r2SCAN+rVV10 gives double perovskite BiLaSr2O6 a V/N of 16 Å^3/atom.

r2SCAN predicts that germanium(IV) selenide (GeSe2) (space group I-42d) has a V/N of 28 Å^3/atom.

Boltzmann equation in the hybrid HSE06 gives InCd2CuS4 (space group I-42m) a HSE06 BTE fraction of phonon thermal conductivity arising from intermode tunneling at room temperature of 1.86 %, a κ_L,max/κ_L,min at room temperature (HSE06, BTE) of 1.09, a phonon thermal conductivity κ_ph in the direction where it is lowest, from the Boltzmann equation with HSE06 at room temperature of 7.63 W/m-K, a mean relative phonon linewidth at room temperature (BTE, HSE06) of 2.16 % and an average lattice thermal conductivity at room temperature (HSE06) of 7.87 W/m-K.

optB86b-vdW predicts that In4Pd (space group P4/nbm) has a formation enthalpy of -0.2 eV/atom.

r2SCAN gives ordered ZnTe0.5S0.5 (space group Cm) a r2SCAN-calculated ε_inf of 6.77.

r2SCAN gives HfCu4Te4 (space group I-42m) (remark: without LO-TO splitting) a highest-frequency Γ mode without LO–TO splitting of 214 cm-1.

r2SCAN gives ScAsTe (space group P4/nmm) a bulk modulus B_0 of 67 GPa.

G0W0@PBEsol predicts that Pd2Rh3 (space group R-3m) (start: PBEsol) has a PBEsol+G0W0 quasiparticle lifetime of electrons 2 eV above the Fermi level of 3.8 fs, an inelastic mean free path λ for electrons at 2 eV from one-shot GW with a PBEsol starting point of 5.1 nm, an inelastic lifetime τ of 2 eV holes from PBEsol-based G0W0 of 2.3 fs, a hole λ_inel (2 eV, G₀W₀ on PBEsol) of 1.0 nm and an inelastic mean free path λ for electrons at 5 eV from one-shot GW with a PBEsol starting point of 2.5 nm.

r2SCAN with the gap of HSE06, with independent particles predicts that Aurivillius-phase BBN has an imaginary part of the film's refractive index at 532 nm of 0.00 and a refractive index n of the film at 532 nm of 2.44.

r2SCAN gives GaInCu2S4 (space group I-42m) a magnetization M of 0.0 μB/atom.

r2SCAN, from the optical spectrum predicts that YNi3Si2 (space group Imma) has a free-carrier plasma energy of 3.49 eV.

HSE06 predicts that strontium dioxide (SrO2) (space group Immm) has a computed electronic band gap of 4.2 eV.